Calculated properties

Task: estimate the GGA-PBEsol result for ZnSb2O6 (space group P-31m).
Answer: frequency of the lowest Γ-point optical mode (negative values denote imaginary frequencies) 111.0 cm-1

Q: What does PET-OMat-S (machine-learned potential) give for SrSnCuSe3 (space group P21/m)?
A: The frequency of the lowest Γ-point optical mode (negative values denote imaginary frequencies) is 35.01 cm-1.

Q: What does SevenNet-0 (machine-learned potential) give for LiNdSe2 (space group R-3m)?
A: The frequency of the lowest Γ-point optical mode (negative values denote imaginary frequencies) is 99.28 cm-1.

Q: What does MACE-MPA-0 (machine-learned potential) give for Ca3Ga2O6 (space group I4/mmm)?
A: The frequency of the lowest Γ-point optical mode (negative values denote imaginary frequencies) is 70.21 cm-1.

Task: estimate the GGA-PBEsol result for TiSi2O6 (space group C2).
Answer: frequency of the lowest Γ-point optical mode (negative values denote imaginary frequencies) 74.77 cm-1, one-third of the trace of the high-frequency dielectric tensor 2.886 and long-wavelength index of refraction (isotropic average) 1.699

Task: estimate the GGA-PBEsol result for Eu3Sn2Se2Te3 (space group C2/m).
Answer: frequency of the lowest Γ-point optical mode (negative values denote imaginary frequencies) 46.26 cm-1

Task: estimate the GGA-PBEsol result for NaBSe2 (space group I-42d).
Answer: frequency of the lowest Γ-point optical mode (negative values denote imaginary frequencies) 68.49 cm-1, one-third of the trace of the high-frequency dielectric tensor 6.184, long-wavelength index of refraction (isotropic average) 2.487 and extraordinary minus ordinary refractive index -0.053

Q: What does PET-OMAD-S (machine-learned potential) give for Ti4C3Bi (space group R-3m)?
A: The frequency of the lowest Γ-point optical mode (negative values denote imaginary frequencies) is 60.72 cm-1.

Task: estimate the PET-OMat-S (machine-learned potential) result for DyCu3B2 (space group P6/mmm).
Answer: frequency of the lowest Γ-point optical mode (negative values denote imaginary frequencies) 73.16 cm-1

Task: estimate the GGA-PBEsol result for InGaSe2 (space group P42/m).
Answer: frequency of the lowest Γ-point optical mode (negative values denote imaginary frequencies) -29.86 cm-1, one-third of the trace of the high-frequency dielectric tensor 7.318, strong optical absorption onset E_onset at 10 μm⁻¹ 1.607 eV, reflectance at 589 nm 28.07 %, real part of the complex refractive index at 589 nm 3.163 and optical extinction coefficient at a wavelength of 589 nm 0.510

Q: What does HSE give for MnCr2Co3 (space group C2/m)?
A: The frequency of the lowest Γ-point optical mode (negative values denote imaginary frequencies) is 180.0 cm-1.

Q: What does r²SCAN give for Be2Cd3SSe4 (space group I-4m2)?
A: The frequency of the lowest Γ-point optical mode (negative values denote imaginary frequencies) is 26.28 cm-1.

Task: estimate the SOGGA result for TiPdAu (space group I4mm).
Answer: frequency of the lowest Γ-point optical mode (negative values denote imaginary frequencies) 140.6 cm-1

Q: What does PET-OMat-S (machine-learned potential) give for CuCo5 (space group Cmmm)?
A: The frequency of the lowest Γ-point optical mode (negative values denote imaginary frequencies) is 160.5 cm-1.

Q: What does HSE12s give for Zr2WAl2 (space group P4/mbm)?
A: The frequency of the lowest Γ-point optical mode (negative values denote imaginary frequencies) is 83.21 cm-1.

Task: estimate the SevenNet-0 (machine-learned potential) result for YTaO4 (yttrium tantalate) (space group P-4m2) (at 7.5 GPa).
Answer: frequency of the lowest Γ-point optical mode (negative values denote imaginary frequencies) -78.60 cm-1

Task: estimate the GGA-PBEsol result for Hf5MoIr4 (space group P4/mmm).
Answer: frequency of the lowest Γ-point optical mode (negative values denote imaginary frequencies) 41.87 cm-1

Task: estimate the HSE result for Pt3Pd4 (space group R3).
Answer: frequency of the lowest Γ-point optical mode (negative values denote imaginary frequencies) 93.00 cm-1

Q: What does PET-OMAD-S (machine-learned potential) give for SrAg2S2 (space group P-3m1)?
A: The frequency of the lowest Γ-point optical mode (negative values denote imaginary frequencies) is 65.22 cm-1.

Task: estimate the SevenNet-l3i5 (machine-learned potential) result for Pd8CoCuIn6 (space group I4/mmm).
Answer: frequency of the lowest Γ-point optical mode (negative values denote imaginary frequencies) 15.42 cm-1

Q: What does PET-OMat-S (machine-learned potential) give for Fe7Co3PdNi3 (space group P4mm)?
A: The frequency of the lowest Γ-point optical mode (negative values denote imaginary frequencies) is 49.06 cm-1.

Q: What does GGA-PBEsol give for Hf3ZrO8 (space group I-42m) (+1% biaxial strain in the (001) plane)?
A: The frequency of the lowest Γ-point optical mode (negative values denote imaginary frequencies) is 58.03 cm-1, the one-third of the trace of the high-frequency dielectric tensor is 5.293, the long-wavelength index of refraction (isotropic average) is 2.301 and the extraordinary minus ordinary refractive index is -0.139.

Q: What does PET-OMat-S (machine-learned potential) give for RuCo4NiTi2 (space group R-3m)?
A: The frequency of the lowest Γ-point optical mode (negative values denote imaginary frequencies) is 95.19 cm-1.

Task: estimate the rVV10 result for C28H22O2S4 (space group P21/c).
Answer: frequency of the lowest Γ-point optical mode (negative values denote imaginary frequencies) 17.93 cm-1